DFT results

Compound; Space group; System; Theory; Surface energy σ [J/m²]
GaTeI; Pnnm, #58; (010) facet; r2SCAN+rVV10; 0.11
ZrGe2; Cmcm; (010) surface; r2SCAN; 1.36
AlBiTeO6; Pna21, #33; (010) facet; r2SCAN; 1.00
Al2BeSeS3; Pnma, #62; (101) facet; r2SCAN+rVV10; 0.31
BiK3Te3; P213, #198; (201) facet; r2SCAN+rVV10; 0.33
ReAlSi; P4/nmm; (001) surface; r2SCAN; 2.24
AlGa2Y; P-3m1, #164; (10-11) facet; r2SCAN; 0.88
SnGaZnSb3; Imm2, #44; (011) facet; r2SCAN+rVV10; 0.66